Formula & Space group & Case & Theory & Remark & Result \\
\hline
bare Mo(110) & - & reaction HfCl4 → HfCl3* + Cl* at a full inhibitor layer of (dimethylamino)trimethylsilane (bound by SiMe3(NMe2) → SiC5H14N* + ½ H2; 2.0 per nm²), less one molecule per cell,, 1.54 nm² cell & r2SCAN+rVV10 & - & reacting Hf-Cl distance at the transition state 2.98 Å; reacting Cl-Mo distance at the transition state 2.87 Å \\
reaction Ni(dmap)2(g) → Ni(s) + 2 CH3N(CH3)CH2C(CH3)O(g) + H2(g) & - & dmap: 1-dimethylamino-2-propoxide & RPBE//rev-vdW-DF2 & this method missed its lab check, putting depositions too far uphill & ΔE_rxn (electronic) 0.17 eV; free energy change of the reaction at 200 °C, 1 bar of each gas -2.07 eV; free energy change of the reaction at 300 °C, 1 bar of each gas -2.47 eV; free energy change of the reaction at 400 °C, 1 bar of each gas -2.86 eV \\
the reaction CCO* → C2* + O* on Ru(10-11) & - & - & rev-vdW-DF2 & - & d(C–O) at the transition state for the bond being cleaved 1.85 Å; TS imaginary mode frequency with a frozen slab (absolute value) 494 1/cm; net atomic Bader charges summed over the adsorbate in the transition state -1.36 e; ZPE correction to E_a,fwd -0.09 eV \\
monoclinic (P21/c) ZrO2 with La on 12.5% of the cation sites and compensating vacancies on 3.12% of the O sites, with the dopants filling adjacent cation planes in turn, normal to the polar phase's a axis & - & stress-free, Zr28La4O62 cell & r²SCAN & not checked against measurements & calculated band gap (counting any defect levels) 3.86 eV \\
alpha-quartz SiO2 & P3221 & B on Si's site next to S on O's site, charge -1, atom: S with 1 B at 2.02 Å and 1 Si at 2.04 Å, part of the defect & r²SCAN & - & S Bader charge q (ground state) -1.31 e \\
one adsorbed Mo atom on a (110)-oriented Ta substrate compressed by 3% along both in-plane directions & - & - & r2SCAN+rVV10 & this method missed its lab check on metal adatoms & E_ads (vs. isolated atom, negative = bound) -4.819 eV \\
3C-SiC & - & H_i center, 3C polytype, charge -1, Td symmetry, local vibrational mode: the only one, 3-fold degenerate & HSE06 at r2SCAN's lattice & - & harmonic vibrational wavenumber 1463 1/cm \\
HfNi2Si2 & I4/mmm & - & r²SCAN & not checked against measurements & A_FS (sum of spin-up and spin-down) 31.5 Å⁻²; average carrier speed at the Fermi level 5.99 ×10⁵ m/s; g(E_F), electronic density of states per atom at the Fermi level 0.468 states/(eV atom) \\
midpoint of the 1/6[11-2](111) slip path in a random fcc Cu0.917Pd0.083 alloy & - & without segregation & RPBE on r2SCAN geometries & not checked against measurements & generalized stacking fault energy (GSFE) 151 mJ/m² \\
oxygen vacancy in amorphous Ga–Zn–O (Ga:Zn = 1:5) & - & 150-atom sample no. 2, Fermi level at the conduction band minimum, against ½O2 & HSE06 & a learned potential made the glass; not checked against measurements & defect formation energy at the lowest-energy site, q = +2 2.74 eV \\
a free-standing (101) film of 5 cation layers cut from monoclinic (P21/c) HfO2 & - & bare & LDA on r2SCAN+rVV10 geometries & not checked against measurements & E_surf (mean of both faces) 2.02 J/m²; relative energy with the bulk monoclinic (P21/c) phase set to zero 1032.2 meV per cation; magnitude of the vacuum-level step across the film 0.67 eV \\
InGaZnO4 quenched into the amorphous state at 270 K ps⁻¹ & - & O atom (bonded to 3 In and 1 Ga; 2.92 Å from the defect) at an O vacancy holding one H (charge +1; as H on metal; the missing O was bonded to 2 In, 1 Ga and 1 Zn; nearest metals Ga at 1.8 Å, In at 2.2 Å, In at 2.3 Å, Zn at 2.4 Å and In at 3.6 Å) & r²SCAN & such values missed their lab check; a learned potential made the glass & ¹⁷O quadrupolar coupling constant C_Q 1.94 MHz; EFG asymmetry parameter η 0.80 \\
C54 TiSi2 & Fddd & Pd_Ti-V_Ti associate, in the lowest form on its migration path & PBEsol & a rival form or path lies close; not checked against measurements & Ω_rel -5.0 Å^3 \\
amorphous indium gallium zinc oxide with an atomic ratio of In:Ga:Zn = 4:2:3 & - & O atom (bonded to 4 In; 2.84 Å from the defect) at an O vacancy (charge 0; the missing O was bonded to 3 In; nearest metals In at 1.5 Å, In at 2.1 Å, In at 2.5 Å, Zn at 2.8 Å and Zn at 3.3 Å) & r²SCAN & not checked against measurements; a learned potential made the glass; with the core hole its sign may differ & O 1s XPS binding energy shift (initial-state approximation) referenced to the mean of all O sites in the defect-free film 0.43 eV; initial-state O 1s core-level shift (CLS) from the same atom's binding energy in the pristine structure 0.07 eV \\
amorphous indium gallium zinc oxide with an atomic ratio of In:Ga:Zn = 5:1:6 & - & O atom (of a hydroxyl; neighbours Zn at 2.10 Å (which has 4 O), In at 2.28 Å (5 O), In at 2.36 Å (6 O); H at 0.998 Å; 1.0 Å from the defect) at interstitial H (charge +1; as a hydroxyl; nearest metals Zn at 2.5 Å, In at 2.6 Å, In at 2.7 Å, In at 3.1 Å and Ga at 3.2 Å) & LAK ΔSCF on r2SCAN geometries & a learned potential made the glass; without the cell's charged background, about 0.2 eV higher per unit of positive charge & O 1s core-level shift (CLS) from the mean O binding energy in the pristine film 1.29 eV \\
rearranged NH2/NH-terminated amorphous Si3N4 after replacement of 1.7 NH2/nm² with Cl & - & 1.16 nm² cell & HSE06//r2SCAN+rVV10 & one patch of a glass that a learned potential made & HOMO level of the slab's upper half relative to vacuum -6.24 eV; LUMO level of the upper half of the slab relative to vacuum -1.04 eV \\
C-type Y2O3 & - & N_O center, charge +3, spin 1, about C1 symmetry & HSE06 & such values missed their lab check; this charge is never the stable one; not corrected for spin contamination & spin-spin dipolar zero-field splitting parameter D 36805 MHz; unsigned ZFS E value (electron spin dipolar term only) 244 MHz \\
amorphous indium gallium zinc oxide with an atomic ratio of In:Ga:Zn = 3:1:2 & - & O atom (bonded to 3 In and 1 Zn; 2.90 Å from the defect) at interstitial H (charge -1; as a hydroxyl; nearest metals Zn at 2.3 Å, Zn at 2.5 Å, In at 2.8 Å, In at 2.8 Å and Zn at 2.9 Å) & HSE06 on r2SCAN geometries & such values missed their lab check; a learned potential made the glass; it may ionize in a larger cell; metals trap two of the electrons, and in HSE06 such forms are almost never as stable as charge +1; the sign means little, as η is near 1 & ¹⁷O quadrupolar coupling constant C_Q 3.20 MHz \\
gaseous SF4Br & - & name: bromotetrafluorosulfur & B2GP-PLYP-D3(BJ)//ωB97X-D3(BJ) & not checked against measurements; a species has a lower, rearranged form; the neutral has a lower form & IP_vert 11.02 eV; adiabatic IE to a weakly bound cationic complex of fragments 8.54 eV; E(neutral) − E(anion) with both at the neutral equilibrium geometry 2.47 eV; adiabatic electron affinity EA_ad 4.85 eV \\
gas-phase dissociative electron attachment e⁻ + Ir(Me-amd)2 → Ir(Me-amd) + Me-amd⁻ & - & Me-amd: N,N'-dimethylacetamidinato & PBE0-D3(BJ)//ωB97X-D3(BJ) & not checked against measurements & thermodynamic threshold (T = 0 K) 3.46 eV \\
aluminum-doped Hf0.5Zr0.5O2 in the polar Pca2_1 phase, Al on 6.25% of cation sites with compensating V_O on 1.56% of O sites & - & (001) film at -2% biaxial strain, one quasi-random Hf15Zr15Al2O63 cell, single domain, axis 1 the long one and 3 along the polarization as counted from fluorite & r²SCAN & not checked against measurements & stiffness tensor element c44 70 GPa; stiffness tensor element c55 69 GPa; stiffness tensor element c66 117 GPa \\
hcp Ti (10-11)[1-210] symmetric tilt grain boundary containing Cd & - & one solute atom per 0.78 nm² & RPBE & the same calculation in r2SCAN missed its lab check & minimum segregation energy over all sites, relative to a substitutional site in bulk Ti (negative if bound) -0.10 eV \\
aqueous-phase Si–N bond scission by HF + H3O⁺ in the SiCN model cluster Si(NH2)3-N(CH3)SiH3 & - & 3 further explicit waters, etchant at 1 mol/L, its parts already together, associative path & r2SCAN-D4/SMD//B3LYP-D4 & this method missed its lab check; probably overstates the barrier, as another protonated group would leave first; a lower path may exist; ωB97M-V's Si-N barriers are far below those from measured etch rates & Gibbs free energy of activation ΔG‡ at 25 °C for the greatest climb from the reactants or any previously reached minimum 42.7 kJ mol⁻¹; lg(k/s⁻¹) per bond from Eyring theory at 25 °C and c(preassociated etchant) = 1 mol/L 5.3 \\
extra rhodium atom in fluorosilicate glass (SiOF) with F content of 7% & - & charge +3, mean over cells' lowest sites & r²SCAN & this method missed its lab check; the glass is a bond-switching model & shortest Rh–X distance (X = any atom) 2.02 Å \\
the intermediate in the aqueous cleavage of the Si-C bond of Si(CH3)2(OH)-CH3 (a cluster model of a low-k organosilicate) by water & - & 3 further explicit waters, in pure water, dissociative path; at this point: with the bond broken and nothing in its place & B3LYP-D4/C-PCM & - & internuclear distance of the scissile Si–C bond to the leaving group 3.173 Å \\
gaseous Ga(tBu)3 & - & name: tris(tert-butyl)gallium & ωB97X-D3(BJ) & - & Hirshfeld charge of the gallium atom 0.47 e; Hirshfeld charge on each tert-butyl ligand -0.16 e \\
interstitial Cd in organosilicate glass (SiCOH) with a CH3/Si ratio of 2/3 & - & charge +1, Fermi level at mid-gap, mean over cells' lowest sites & r2SCAN+rVV10 on r2SCAN geometries & not checked against measurements; the glass is a bond-switching model & dissolution energy relative to bulk Cd 1.94 eV; solution energy relative to a free cadmium atom 0.61 eV \\
NMe3 adsorbed on bare Ge(100), with buckled dimers (p(2×2)) & - & coverage 0.78 per nm², intact & HSE06-D3//r2SCAN+rVV10 & the same calculation in r2SCAN+rVV10 missed its lab check & ΔE_ads (negative means binding) -1.57 eV \\
diamond cubic Si & - & Se_Si center, in its lowest form at each charge & HSE06 & - & change in defect formation energy at -1.5% volumetric strain under hydrostatic deformation, charge state 0 35 meV; change in defect formation energy at +1.5% volumetric strain under hydrostatic deformation, charge state 0 -38 meV; strain-induced shift in formation energy under -2% in-plane biaxial strain on (001), charge state q = 0 4 meV; strain-induced shift in formation energy under +2% in-plane biaxial strain on (001), charge state q = 0 -120 meV; ΔE_f (q = 0) at -1% strain under uniaxial stress along [110] 3 meV; ΔE_f (q = 0) at +1% strain under uniaxial stress along [110] -29 meV \\
the reaction Ni(Cp)* → Ni* + (Cp)* on Ni/Si-terminated NiSi(111) & - & - & rev-vdW-DF2 & this method missed its lab check & E_a from the adsorbed reactant 1.06 eV \\
Rh(PF3)2_ads on rhodium (111) & - & - & rev-vdW-DF2 & - & shortest bond between an Rh atom of the adsorbate and an Rh atom of the surface 2.57 Å; d(Rh–P) in the adsorbate 2.18 Å; longest F-P bond length in the adsorbate 1.59 Å \\
the gas-phase reaction Ti(N(CH3)2)4 → Ti(N(CH3)2)3 + N(CH3)2 & - & - & a collision-limit estimate on ωB97M-V//PBE0-D3(BJ) with Lindemann falloff & not checked against measurements; unsure, as CCSD(T) disagrees & log10 of the upper-bound rate coefficient in s⁻¹ (300 °C, 100 Pa N2 buffer gas) -9.1 \\